First-principles data

1. Ba2SrCaAu [P4/mmm]: PET-OMat-S (machine-learned potential) polycrystalline shear modulus in the Voigt-Reuss-Hill approximation 9.50 GPa, E_Hill 24.06 GPa, elastic tensor component C11 35.40 GPa, elastic tensor component C12 5.01 GPa, elastic tensor component C13 10.64 GPa, elastic tensor component C33 30.71 GPa
2. Sr3TaN3 [Cmcm], on the lattice of Ca3TaN3: mBJ calculated minimum direct band gap 1.852 eV
3. tetradymite-type Sb2SeTe2 [R-3m], +6.75% shear strain between [1-100] and [0001]: PET-OMAD-S+D3(BJ) (machine-learned potential) lowest Γ-point phonon frequency excluding acoustic modes (imaginary reported as negative) 44.51 1/cm
4. molybdenum dinitride [P-6m2], +2.25% biaxial strain in the (0001) plane: PBEsol volume per atom 9.7 Å³/atom